| Compound | Space group | Functional | Remark | κL anisotropy (max/min) at room temperature from the HSE06 phonon BTE | Lowest principal lattice thermal conductivity (LTC) at room temperature from an HSE06 phonon BTE calculation [W/m-K] | Average lattice thermal conductivity at room temperature (HSE06) [W/m-K] |
|---|---|---|---|---|---|---|
| Mg2MnWO6 | R3, #146 | Boltzmann equation in the hybrid HSE06 | without scattering by spins | 1.01 | 5.08 | 5.11 |